{"formula": "zinc-blende indium monophosphide", "case": "titanium substituting for indium (TiIn), total magnetic moment 0 μB for q = +1 and 1 μB for q = 0", "xc": "HISS", "remark": "such barriers missed their lab check, and real ones can be far lower", "classical activation energy for electron capture at charge +1, from the CC diagram [eV]": 1.43, "Marcus-theory energy barrier to electron capture, initial charge +1 [eV]": 1.22, "classical barrier to hole trapping by the defect in charge state 0, from configuration-coordinate curves [eV]": 0.02, "Marcus barrier height for hole trapping at the defect with charge 0 [eV]": 0.01}
{"formula": "BN", "sg": "F-43m", "case": "Si on B's site next to a vacancy of B, charge +1, spin 3/2, about Cs symmetry, nucleus: B with 4 N at 1.53 to 1.58 Å, 1.53 Å from the atom with the most spin", "xc": "HSE06", "remark": "in a test radical the isotropic part was over 25% off the all-electron value", "principal ¹¹B hyperfine coupling constant of smallest magnitude [MHz]": -4.21, "intermediate-magnitude principal value of A(¹¹B) [MHz]": -7.21, "principal ¹¹B hyperfine coupling constant with the largest absolute value [MHz]": -7.99, "core spin-polarisation contribution to the ¹¹B Fermi contact term [MHz]": 0.51}
{"formula": "cubic yttrium sesquioxide", "sg": "Ia-3", "case": "pair made of aluminum substituting for yttrium and an oxygen vacancy (AlY–VO), lowest formation energy configuration for each q", "xc": "DD-r2SCAN", "remark": "its two charges lie on unlike sites or axes; not checked against measurements", "E(2+/+) - E_VBM [eV]": 4.14, "pressure coefficient of ε(+2/+1) − E_V [meV/GPa]": -13, "pressure coefficient of the (+2/+1) transition level relative to the conduction band, as depth below the CBM [meV/GPa]": 42}
{"formula": "the reaction Rh(cod)(Cp)* → Rh(cod)* + (Cp)* on Rh(111) precovered with 1.3 (Cp) per nm²", "case": "1.57 nm² cell, cod: 1,5-cyclooctadiene", "xc": "harmonic transition-state theory on rev-vdW-DF2", "remark": "this method missed its lab check on clean surfaces' barriers; the path may rise further; only an estimate, as no saddle converged; may be too fast, as any rise to the separated fragments isn't counted", "log10(k_1/s⁻¹), forward step, T = 200 °C": 7.2, "log10(k_1/s⁻¹), forward step, T = 300 °C": 8.2, "log10(k_1/s⁻¹), forward step, T = 400 °C": 8.9}
{"formula": "Σ13 (31-40)[0001] symmetric tilt grain boundary in AlB2-type TiB2", "xc": "LAK + Landauer transport", "remark": "the same calculation in r2SCAN missed its lab check on pure metals' clean boundaries", "area-specific resistance [fΩ m²]": 2.75, "mean electron reflectivity [%]": 49.8, "Landauer conductance per unit area [×10¹⁵ S/m²]": 0.1813}
{"formula": "monoclinic hafnium(IV) oxide", "case": "pair made of fluorine substituting for oxygen and sulfur substituting for oxygen (FO–SO), charge 0, spin 1/2, on the O site with 3 Hf at a mean 2.08 Å and the O site with 3 Hf at a mean 2.08 Å, about C1 symmetry, nucleus: Hf with 7 O at 2.05 to 2.27 Å, 3.49 Å from the atom with the most spin", "xc": "HSE06", "remark": "hardly checked against measurements for such a metal; this charge is never the stable one; the orbital term is left out, and may be large; the isotropic part lacks core polarization", "¹⁷⁷Hf principal hyperfine coupling constant (smallest in magnitude) [MHz]": 9.21, "intermediate-magnitude principal value of the ¹⁷⁷Hf hyperfine tensor [MHz]": 10.1, "largest-magnitude principal value of the ¹⁷⁷Hf hyperfine tensor [MHz]": 10.5}
{"formula": "bare Ti(0001)", "case": "ordered monolayer of the amine C10H6F17N (R-NH2 → RNH2*, R = 1H,1H,2H,2H-perfluorodecyl), 2.25 molecules per nm², 1 per cell", "xc": "r2SCAN+rVV10 on rev-vdW-DF2 geometries", "remark": "not checked against measurements; r2SCAN+rVV10's magnetism here may be an artefact; without spin, though the layer may be magnetic", "energy of reaction per attached molecule starting from the unfunctionalised substrate and the gas (negative if downhill) [eV]": -2.10}
{"formula": "amorphous oxide with a metal composition of In:Ga:Zn = 5:1:6", "case": "H atom (neighbours Zn at 1.81 Å (which has 3 O), In at 1.93 Å (5 O); nearest O at 2.76 and 2.79 Å) at an O vacancy holding one H (charge +1; as H on metal; the missing O was bonded to 2 In and 2 Zn; nearest metals Zn at 1.7 Å, In at 2.0 Å, In at 2.6 Å, Zn at 2.8 Å and Zn at 3.0 Å)", "xc": "HSE06 on r2SCAN geometries", "remark": "such values missed their lab check, which had only other elements; a learned potential made the glass", "²H C_Q [MHz]": 0.060, "EFG asymmetry parameter η": 0.22}
{"formula": "bilayer of boron phosphide on MoSSe (S-Mo-Se from the bottom) in AbA Ab stacking", "case": "bottom-up stacking notation, uppercase anions, strained into a commensurate 1×1 cell", "xc": "rev-vdW-DF2", "remark": "not checked against measurements", "out-of-plane potential difference (top minus bottom, in vacuum) [mV]": 866.1}
{"formula": "gaseous SiCpMe2", "case": "name: (cyclopentadienyl)dimethylsilicon", "xc": "G0W0@ωB97X-D3(BJ)//ωB97X-D3(BJ)", "remark": "not checked against measurements", "binding energy of occupied level 1 counted down from the HOMO, degenerate levels counted once [eV]": 7.4, "binding energy of occupied level 2 counted down from the HOMO, degenerate levels counted once [eV]": 8.4, "binding energy of occupied level 3 counted down from the HOMO, degenerate levels counted once [eV]": 9.7, "binding energy of occupied level 4 counted down from the HOMO, degenerate levels counted once [eV]": 9.9, "binding energy of occupied level 5 counted down from the HOMO, degenerate levels counted once [eV]": 11.1, "binding energy of occupied level 6 counted down from the HOMO, degenerate levels counted once [eV]": 12.0}
{"formula": "O/Au(111) with 1.1 O atoms nm⁻² adsorbed on the originally clean surface", "case": "0.87 nm^2 surface supercell", "xc": "r2SCAN+rVV10", "remark": "from a provisional projection", "average ICOHP between an added O atom in an fcc hollow and its 3 bonded Au neighbors [eV]": -2.21, "ICOBI_avg(O–Au) for fcc-hollow O adatoms each bound to 3 Au": 0.32}
{"formula": "amorphous In-Ga-Zn oxide (In:Ga:Zn = 2:3:1)", "case": "O atom (bonded to 1 In and 2 Ga; 2.59 Å from the defect) at an O vacancy holding two H (charge 0; as two H on metals; the missing O was bonded to 1 In and 2 Ga; nearest metals Ga at 1.8 Å, In at 2.2 Å, Ga at 2.4 Å, Ga at 3.4 Å and Ga at 3.8 Å)", "xc": "HSE06 on r2SCAN geometries", "remark": "such values missed their lab check; a learned potential made the glass", "¹⁷O NMR quadrupolar coupling parameter C_Q [MHz]": 4.77}
{"formula": "the reaction Ru(hfac)2(CO)2(g) + CH3CH(CH3)OH(g) → Ru(s) + 2 Hhfac(g) + CH3C(CH3)O(g) + 2 CO(g)", "case": "Hhfac: hexafluoroacetylacetone (enol), hfac: hexafluoroacetylacetonate", "xc": "RPBE//rev-vdW-DF2", "remark": "this method missed its lab check, putting depositions too far uphill", "ΔE_el for the reaction [eV]": 1.96, "reaction Gibbs energy at 200 °C with all gaseous species at partial pressures of 1 bar [eV]": -0.85, "reaction Gibbs energy at 300 °C with all gaseous species at partial pressures of 1 bar [eV]": -1.38, "reaction Gibbs energy at 400 °C with all gaseous species at partial pressures of 1 bar [eV]": -1.90}
{"formula": "amorphous oxide with a metal composition of In:Ga:Zn = 10:1:1", "case": "In atom (with a share of the trapped electrons; neighbours O at 2.07, 2.13 and 2.13 Å; H at 2.34 Å; nearest metal In at 2.97 Å; 1.66 Å from the defect) at an O vacancy with one H 3.6 Å away (charge -1; as H on metal; the missing O was bonded to 3 In and 1 Zn; the metals nearest to the vacant site are In at 1.7 Å, In at 2.0 Å, In at 2.3 Å, In at 3.5 Å and In at 3.9 Å)", "xc": "r²SCAN", "remark": "not checked against measurements; a learned potential made the glass; it may ionize in a larger cell; metals trap two of the electrons, and in HSE06 such forms are almost never as stable as charge +1; without the cell's charged background, about 0.2 eV higher per unit of positive charge; with the core hole its sign may differ", "initial-state indium 1s core-electron binding energy minus its mean value in the film without defects [eV]": 0.54, "initial-state contribution to the In 1s binding energy shift, referenced to the same atom with no defect present [eV]": 0.49}
{"formula": "zinc-blende ZnSe", "sg": "F-43m", "case": "bismuth substituting for selenium (BiSe)", "xc": "r2SCAN with HSE06 band edges", "remark": "this method missed its lab check on levels", "zero-phonon line for hole capture in charge state -1 [eV]": 1.31, "d_FC (hole capture, initial charge state -1) [eV]": 0.30, "mean energy of the phonons coupled to hole capture by a centre of charge -1 [meV]": 22, "HR factor S, lower limit (h⁺ capture, charge state -1)": 13.5, "classical nonradiative hole-trapping barrier (defect charge -1 before capture) [eV]": 0.85, "FWHM at room temperature of the luminescence from hole capture by a centre of charge -1 [eV]": 0.30}
{"formula": "zinc-blende ZnS", "sg": "F-43m", "case": "Cl on S's site next to a vacancy of Zn, charge -1, atom: S with 3 Zn at 2.26 to 2.27 Å, 2.2 Å from the defect", "xc": "r²SCAN", "ground-state q_Bader(S) [e]": -0.89, "S Bader charge variation ΔQ with respect to the perfect lattice [e]": 0.05}
{"formula": "non-crystalline Ga-Zn oxide of metal composition Ga:Zn = 2:1", "case": "mean spectrum of 8 random O atoms, pristine, quenched model 7, 1 eV broadening, energies calibrated against the measured ZnO peak", "xc": "r2SCAN with half a core hole", "remark": "such values missed their lab check; a learned potential made the glass", "oxygen K-edge photoabsorption onset (defined by σ reaching 0.25 Mb) [eV]": 532.75, "O K-edge XAS centroid (528–548 eV) [eV]": 539.31, "X-ray energy at which the O K-edge absorption has its only peak [eV]": 537.4}
{"formula": "reaction of WOCl2I2 with HI to form WOClI3 and HCl in the gas phase", "xc": "PBE0-D3(BJ)//ωB97X-D3(BJ)", "remark": "the same calculation in ωB97M-V missed its lab check on transition metals' reaction enthalpies", "H(products) − H(reactants) at 298 K [kJ mol⁻¹]": 5.2}
{"formula": "amorphous oxide with a metal composition of In:Ga:Zn = 1:3:2", "case": "Zn atom (bonded to 5 O; 3.62 Å from the defect) at an O vacancy holding two H (charge +2; as one H on metal and a hydroxyl; the missing O was bonded to 2 Ga and 2 Zn; nearest metals Zn at 1.5 Å, Ga at 1.9 Å, Zn at 2.2 Å, Ga at 2.3 Å and Ga at 3.3 Å)", "xc": "LAK on r2SCAN geometries", "remark": "such values missed their lab check; a learned potential made the glass", "C_Q(⁶⁷Zn) [MHz]": -13.3}
{"formula": "SiCl4* dissociating to SiCl3* + Cl* on Co/Si-terminated CoSi(100) at 1.3 iPr-amd/nm²", "case": "1.56 nm² cell, iPr-amd: N,N'-diisopropylacetamidinate", "xc": "RPBE//rev-vdW-DF2", "remark": "DFT didn't follow the whole path; the clean surface's cell may differ in width", "transition-state energy relative to that on the clean surface, both referenced to the gas phase [eV]": 0.91}
{"formula": "Si2CN4", "sg": "Aea2", "case": "interstitial Ta", "xc": "DD-RSH-CAM", "remark": "a lower state may be missing; spin-orbit coupling matters here, and is left out; less sure for a partly filled d or f shell; a charge may not be stable; this method missed its lab check", "E(3+/2+) - E_VBM [eV]": 1.34, "E_CBM - E(3+/2+) [eV]": 6.11, "E(+/0) - E_VBM [eV]": 3.57, "E_CBM - E(+/0) [eV]": 3.88, "E(0/-) - E_VBM [eV]": 3.78, "E_CBM - E(0/-) [eV]": 3.68}
{"formula": "CHCHCHCHC* → CHCHC* + C2H2* on the Si/Ti-terminated C54-TiSi2(131) surface, indexed with a < b < c", "xc": "rev-vdW-DF2", "remark": "the barrier may be too low, as DFT didn't follow the whole path", "breaking C–C bond length in the transition state [Å]": 2.30, "rigid-slab imaginary frequency at the first-order saddle point, given as a positive number [cm⁻¹]": 246, "total net Bader charge of the adsorbed species in the TS geometry [e]": -3.91, "zero-point energy correction to the forward activation energy [eV]": -0.11}
{"formula": "B3 aluminium arsenide", "case": "phosphorus interstitial (P_i)", "xc": "HSE06", "remark": "a lower state may be missing; the guest may have taken a host atom's site; a charge may not be stable; this method missed its lab check", "E(3+/+) - E_VBM [eV]": 0.06, "E_CBM - E(3+/+) [eV]": 2.03}
{"formula": "HfZrO4 (hafnium zirconate)", "sg": "Pc", "case": "nitrogen substituting for oxygen (NO), O position, neighbour shell 2 Hf + 2 Zr averaging 2.19 Å, spin moment 1 μB at q = +4, 0 μB at q = +3", "xc": "HSE06", "remark": "it has rearranged away from the named sites; one charge is never the lowest (negative U); such values missed their lab check", "relaxation energy in charge state +4, from the equilibrium geometry of charge state +3 [eV]": 1.36, "Huang-Rhys parameter for charge state +4, from the relaxed geometry of charge state +3": 38, "ħω_eff, charge state q = +4, along the +4/+3 configuration coordinate [meV]": 31, "relaxation energy in charge state +3, from the equilibrium geometry of charge state +4 [eV]": 1.48, "Huang-Rhys parameter for charge state +3, from the relaxed geometry of charge state +4": 39, "ħω_eff, charge state q = +3, along the +4/+3 configuration coordinate [meV]": 34}